A neutral Au interstitial in Ti4AuSiN2 (P-6m2) (32-atom cell, from the pure elements) was studied in r2SCAN meta-GGA, where its formation energy E_f equals 1.82 eV.
Sb_Cu^{0} in YCu2Sb2S2O4 (I4/mmm) (44-atom supercell, referenced to the pure elements) was studied in r2SCAN+D3(BJ), where its formation energy E_f equals 1.60 eV.
Nb_i^{0} in Li7NbO6 (R3) (28-atom supercell, referenced to the pure elements) was studied in DFT-LDA (remark: doubtful: it includes the strain energy of another functional's geometry), where its formation energy E_f equals 3.15 eV.
Ga_P^{0} (site 2 of 2) in ordered In0.25Ga0.75P0.5Sb0.5 (R3m) (32-atom supercell, referenced to the pure elements) was studied in SCAN+rVV10 (remark: doubtful: it includes the strain energy of another functional's geometry), where its formation energy E_f equals 1.41 eV.
V_O^{0} (site 2 of 3) in KTO (Cmmm) (40-atom supercell, referenced to the pure elements) was studied in GGA-PBEsol, where its formation energy E_f equals 6.08 eV.
V_Cd^{0} (4-fold site) in Cd2OS (Pnma) (32-atom supercell, referenced to the pure elements) was studied in r2SCAN meta-GGA, where its formation energy E_f equals 4.25 eV.
Within GGA-PBEsol, V_Mo^{0} (site 3 of 4) in Mo4C3 (R3m) (Mo-rich environment, 28 atoms per supercell) is found to have a formation energy E_f of 2.79 eV.
V_S^{0} (next to 1 Cr and 2 In) in a sheet of InCrS3 (20-atom supercell, referenced to the pure elements) was studied in GGA-PBEsol (remark: doubtful: this method may have relaxed the cell to another structure than the given one), where its formation energy E_f equals 1.56 eV.
Within DFT-LDA, a neutral Cd interstitial in Cd5ZnS3Te3 (Cm) (36-atom cell, from the pure elements) (remark: doubtful: it includes the strain energy of another functional's geometry) is found to have a formation energy E_f of 1.47 eV.
V_Rh^{0} in Fe2Ir9Rh (P4/mmm) (48-atom supercell, referenced to the pure elements) was studied in MACE-MPA-0 (machine-learned potential), where its formation energy E_f equals 1.95 eV.
In_Pt^{0} in Pt3In8Ga (Pm-3m) (24-atom supercell, referenced to the pure elements) was studied in DFT-LDA (remark: doubtful: it includes the strain energy of another functional's geometry), where its formation energy E_f equals 1.63 eV.
V_Nb^{0} (next to 1 Ir, 12 Mn and 3 Nb) in Nb3Mn8Ir (P3m1) (36-atom supercell, referenced to the pure elements) was studied in HSE06 hybrid DFT (remark: doubtful: it includes the strain energy of another functional's geometry), where its formation energy E_f equals 3.34 eV.
A neutral Sb-on-Ca antisite in Ca2Pd3Sb2 (C2/m) (28-atom cell, from the pure elements) was studied in r2SCAN meta-GGA, where its formation energy E_f equals 1.90 eV.
A neutral vanadium-on-Sb antisite in SbVO4 (I4_1md) (24-atom supercell, referenced to the pure elements) was studied in vdW-DF-cx (remark: doubtful: it includes the strain energy of another functional's geometry), where its formation energy E_f equals -4.53 eV.
Within DFT-LDA, a neutral Ga vacancy (site 1 of 4) in In4Ga4As7Sb (Pm) (32-atom cell, from the pure elements) (remark: doubtful: it includes the strain energy of another functional's geometry) is found to have a formation energy E_f of 2.46 eV.
Within r2SCAN meta-GGA, V_As^{0} (next to 4 Ga) in Ga3BNAs3 (P1) (32-atom supercell, referenced to the pure elements) is found to have a formation energy E_f of 1.30 eV.
Within r2SCAN+D3(BJ), Cd_i^{0} in Cd3B2O6 (P-1) (44-atom supercell, referenced to the pure elements) (remark: doubtful: it includes the strain energy of another functional's geometry) is found to have a formation energy E_f of 2.44 eV.
In_Sn^{0} in Mg9InSn2 (P4/mmm) (24-atom supercell, referenced to the pure elements) was studied in optB86b-vdW (remark: doubtful: it includes the strain energy of another functional's geometry), where its formation energy E_f equals 0.30 eV.
A neutral Sb-on-In antisite (next to 3 As and 1 Sb) in In3Al3As4Sb2 (Cm) (36-atom cell, from the pure elements) was studied in vdW-DF3-opt1 (remark: doubtful: it includes the strain energy of another functional's geometry), where its formation energy E_f equals 1.45 eV.
Within r2SCAN meta-GGA, V_Hf^{0} (next to 3 C and 3 N) in CrHfCN (P3m1) (48-atom supercell, referenced to the pure elements) (remark: doubtful) is found to have a formation energy E_f of 6.72 eV.
H_i^{0} in Ba2MgBiO6 (Fm-3m) (30-atom supercell, referenced to the pure elements) was studied in GGA-PBEsol, where its formation energy E_f equals -1.95 eV.
Within HSE06 hybrid DFT, V_Ru^{0} (next to 6 Al and 2 Ga) in Ru3GaAl2 (Cmmm) (24-atom supercell, referenced to the pure elements) (remark: doubtful: it includes the strain energy of another functional's geometry) is found to have a formation energy E_f of 1.35 eV.
Mn_Zn^{0} (6-fold site) in MnZn2WO6 (R3) (40-atom supercell, referenced to the pure elements) was studied in r2SCAN+rVV10 (remark: not the ground state; doubtful: it includes the strain energy of another functional's geometry), where its formation energy E_f equals -0.89 eV.
Te_i^{0} in La2PTe (R3m) (28-atom supercell, referenced to the pure elements) was studied in HSE06 hybrid DFT (remark: doubtful: it includes the strain energy of another functional's geometry), where its formation energy E_f equals 0.98 eV.